Computed values

At the r2SCAN+rVV10 on rev-vdW-DF2 geometries level, an ordered monolayer of C6H6O (R-OH → RO* + ½ H2, R = phenyl) on pristine Mo(110) (areal density 4.77 nm⁻², 2-molecule supercell) (remark: not checked against measurements) shows a monolayer formation energy per molecule from the uncoated substrate and the vapor (negative values favorable) of -2.10 eV and a φ (uncoated substrate) of 4.76 eV.

According to PBEsol ΔSCF on r2SCAN+rVV10 geometries, a surface Ti atom (bonded to 5 N, and to Co and C of the adsorbate; 0.3 Å above the adsorbate-free surface's top heavy atom) beside the adsorbed product of the step CoCp(CO)2 → Co(C5H5)(CO)* + CO* on bare, unpassivated (100) TiN (θ = 0.86 nm⁻²) (remark: its lab check passed, but had no case like this; its calibration, in a metal, may not carry over; the product may have lower forms) has a BE(Ti 2p3/2) relative to the Fermi edge with single-line experimental calibration of 455.05 eV.

At the harmonic transition-state theory on r2SCAN+rVV10//rev-vdW-DF2 level, the reaction Hf(N(CH3)2)CpN* + H* → HfCpN* + HN(CH3)2* on Hf/N-terminated HfN(100) (remark: the same calculation in rev-vdW-DF2 missed its lab check on barriers; the saddle is only one stage's, and another may be higher; DFT didn't follow the whole path) shows a log10 of the forward rate coefficient in s⁻¹ per surface site at 200 °C, for unit coverages of the reactants of -12.6, a log10 of the forward rate coefficient in s⁻¹ per surface site at 300 °C, for unit coverages of the reactants of -7.9, a log10 of the forward rate coefficient in s⁻¹ per surface site at 400 °C, for unit coverages of the reactants of -4.6 and a log10 of the reverse rate constant in s⁻¹ at 300 °C, per site at unit coverages of 7.1.

At the optB88-vdW//rev-vdW-DF2 level, the bond-breaking step Ir(CH2CHCH2)3* → Ir(CH2CHCH2)2(CH2CHCH)* + hydrogen adatom on iridium (111) with a preadsorbed NH density of 5.6 nm⁻² (simulation cell of 1.61 nm² in the surface plane) (remark: the same calculation in rev-vdW-DF2 missed its lab check on clean surfaces' barriers; the layer has a lower arrangement that the search missed; the search may have missed a lower arrangement of the layer; the clean surface was searched harder than the layer; it binds differently on the clean surface) shows a change in transition-state energy from the clean surface, with both energies relative to the gas of 1.07 eV.

According to optB88-vdW//rev-vdW-DF2, the elementary step Si3H8* → SiH3SiHSiH3* + H* on tetragonal WSi2(112) (Si termination) with CH3 pre-adsorbed at 4.8 per nm² (simulation cell of 1.24 nm² in the surface plane) (remark: not checked against measurements; the layer rearranges into a higher form than its reference, and a lower one may exist) has a Δ_rE for separately adsorbed species of 0.09 eV.

According to r2SCAN-D4//ωB97X-D3(BJ), the gas-phase dissociation Sn(OH)(iPr-amd) → Sn(OH) + iPr-amd (iPr-amd: N,N'-diisopropylacetamidinato) (remark: not checked against measurements) has a bond dissociation energy at 0 K of 3.45 eV.

At the r2SCAN molecular dynamics level, one impact of a neutral 25 eV Ar atom on hydroxylated α-cristobalite SiO2(101) surface (4.9 ≡Si–OH per nm²) with HCl added at 2.5 per nm² (incident along the normal, aimed at a point 0.1 Å from the highest Si atom, on a line that passes 1.16 Å from H 0.5 Å above the top and 0.81 Å from O 0.1 Å below the top, slab at 0 K, depths below the host's highest atom, negative above it) (remark: the total energy wasn't well conserved; one trajectory, not a mean) shows a kinetic energy of the projectile at t = 34.6 fs of 9.85 eV, a kinetic energy of the projectile at t = 44.6 fs of 6.20 eV, a kinetic energy of the projectile at t = 97.8 fs of 2.65 eV, a kinetic energy of the projectile at t = 158 fs of 1.84 eV, a kinetic energy of the projectile at t = 242.2 fs of 1.77 eV and a kinetic energy of the projectile at t = 305.1 fs of 1.81 eV.

At the DD-PBE0 on HSE06 geometries level, Ba on Hf's site next to Nb on Hf's site in monoclinic HfO2 (space group P21/c) (charge 0, spin 1/2, about C1 symmetry, nucleus: Hf with 7 O at 2.03 to 2.22 Å, 2.17 Å from the atom with the most spin) (remark: this charge is never the stable one) shows a spin density integrated over the atom's Voronoi cell of -0.007 electrons.